{"formula": "o-hafnium oxide", "sg": "Pca2_1", "case": "titanium incorporated on the hafnium sublattice adjacent to aluminum incorporated on the hafnium sublattice (TiHf–AlHf), charge 0, spin 1/2, about C1 symmetry, nucleus: Hf with 7 O at 2.05 to 2.29 Å, 3.57 Å from the atom with the most spin", "xc": "PBEsol on HSE06 geometries", "remark": "a lower, rearranged state exists; the electron may be partly the host's own", "Voronoi atomic spin population ρ [electrons]": 0.001}
{"formula": "4H-silicon carbide", "sg": "P6_3mc", "case": "scandium incorporated on the silicon sublattice adjacent to chlorine incorporated on the carbon sublattice (ScSi–ClC), 4H polytype, charge -1, spin 1/2, on the hexagonal site of C and the quasi-cubic site of Si, about C1 symmetry, nucleus: Sc with 3 C at 2.06 to 2.14 Å and 1 Cl at 2.33 Å, part of the defect, 3.7 Å from the atom with the most spin", "xc": "DD-PBE0 on HSE06 geometries", "Voronoi atomic spin population ρ [electrons]": 0.008}